DFT results

NdPrSb [I4/mmm, tetragonal] was studied in r²SCAN, where its crystal density equals 7.16 g/cc, its ΔE vs. competing phases equals -5 meV/atom and its total density of states (TDOS) at E_F equals 0.85 per eV per atom.

hcp Ru [P6_3/mmc, hexagonal] was studied in r²SCAN, where its crystal density equals 12.38 g/cc, its ΔE vs. competing phases equals 1 meV/atom and its total density of states (TDOS) at E_F equals 0.79 per eV per atom. In the lab, Ru (P63/mmc) shows a density of 12.41 g/cm³ (hcp, 298 K).